Computed values

## MoW6 [C2/m], at 3 GPa
r2SCAN results
calculated band gap: 0.0 eV

## Ca1 Cu2 O3 [No. 59], (001) plane strained biaxially by +1%, remaining dimensions unchanged
PBEsol results
calculated band gap: 0.0 eV

## Al2 O5 Pb2 [No. 71]
evGW0@PBEsol results
calculated band gap: 3.6 eV

## Ti6CSe2 [C2/m], -2.4% biaxial strain in the (001) plane
LDA results
calculated band gap: 0.0 eV

## ordered Ga0.8Al0.2P [No. 160], (0001) plane strained biaxially by +2.4%, remaining dimensions unchanged
PBEsol results
calculated band gap: 1.3 eV

## La2NiO4 [I4/mmm]
HISS results
calculated band gap: 3.2 eV
measured: band gap = 4.0 eV (K2NiF4 type)

## C5 Ca4 Fe1 Ni2 [No. 12]
HSE06 results
remark: not the ground state
calculated band gap: 0.0 eV

## GaB3N2P2, sheet, -1% uniaxial strain in its plane, at right angles to a shortest lattice vector
GW (G0W0@r2SCAN) results
calculated band gap: 3.3 eV

## Be2 Na1 P3 Zn2 [No. 166], R-3m configuration, 100% heteroatomic pairs
LDA results
remark: doubtful: the gap is so narrow that the bands may be crossed or inverted
calculated band gap: 0.1 eV

## Co2 Cr1 [No. 63], (001) plane strained biaxially by +2%, remaining dimensions unchanged
r2SCAN results
calculated band gap: 0.0 eV

## C6H6N4O2 [No. 2], ε_biax = -3% in the (001) plane
HSE06+D3 results
calculated band gap: 3.9 eV

## Ba2 Bi1 Cu2 Sb1 [No. 115]
HISS+SOC results
calculated band gap: 0.0 eV

## Ca2 K1 Pb2 Rb3 [No. 6], (100) plane strained biaxially by +1.5%, remaining dimensions unchanged
HSE06 results
calculated band gap: 0.0 eV

## Ag1 B1 N4 Si4 [No. 215]
HSE06 results
calculated band gap: 1.6 eV

## Pd3 Ru1 Te6 [No. 8]
LDA results
calculated band gap: 0.0 eV

## manganese triiodide [No. 193], moments alternating up-down-up-down
rev-vdW-DF2+SOC results
calculated band gap: 0.0 eV

## S4 Sn3 Te4 Ti1 [No. 5], ε_biax = -0.75% in the (100) plane
PBEsol+DMFT results
calculated band gap: 0.0 eV

## VMo2O8 [C2/m], on the lattice of TaMo2O8
LDA results
calculated band gap: 0.0 eV

## Cu5Ir [Amm2]
r2SCAN results
calculated band gap: 0.0 eV

## Au6 Sn1 Sr2 [No. 12]
r2SCAN results
calculated band gap: 0.0 eV

## Ba1 La1 O6 Sn2 [No. 123]
HSE06 results
calculated band gap: 0.0 eV

## Pb2CrWO6 [Fm-3m]
HSE06 results
calculated band gap: 0.0 eV

## Pb3STe2 [P3m1]
MS1 results
calculated band gap: 0.8 eV

## Sc4C3 [I-43d], +1.5% biaxial strain in the (001) plane, other dimensions held
PBEsol results
calculated band gap: 0.3 eV